Calculated properties

* amorphous InGaZnO4, Zn atom (with a share of the trapped electrons; neighbours O at 2.00, 2.11 and 2.12 Å; nearest metal Zn at 2.53 Å; 1.54 Å from the defect) at an O vacancy holding one H (charge -1; as H on metal; the missing O was bonded to 3 In and 1 Zn; nearest metals Zn at 1.5 Å, Zn at 1.7 Å, Zn at 1.8 Å, Zn at 2.4 Å and Zn at 3.2 Å): LAK ΔSCF on r²SCAN geometries (remark: not checked against measurements; a learned potential made the glass; metals trap two of the electrons, and in HSE06 such forms are almost never as stable as charge +1; includes a lasting rearrangement of the glass; without the cell's charged background, about 0.2 eV higher per unit of positive charge) core-level Zn 2p binding-energy shift (relative to its element's mean in the defect-free film) 0.27 eV